Computed values

r²SCAN gives rhombohedral InGaZnO₄ (R3m) with Mn substituting for 11.1% of the Zn (1.4×10²¹ dopants per cm³) (ordered uncharged dopants in a crystal with separate gallium and zinc layers, r2SCAN-optimized lattice of the undoped material, spin-orbit effects ignored) (remark: not checked against measurements; the valence band edge is ill-defined) a theoretical mean energy of the third-lowest majority-spin Mn d level in the gap (above the valence band edge) of 1.65 eV, a theoretical bottom of the third-lowest majority-spin Mn d level in the gap (above the valence band edge) of 1.60 eV, a theoretical top of the third-lowest majority-spin Mn d level in the gap (above the valence band edge) of 1.67 eV, a filling of the third-lowest majority-spin Mn d level in the gap of 98 % and a share on Mn of the third-lowest majority-spin Mn d level in the gap of 70 %.